ScGe (Cmcm, orthorhombic); BLYP; DOS near EF (about ±0.2 eV) 0.566 states/eV per atom; average electron speed at the Fermi level 4.031 10⁵ m/s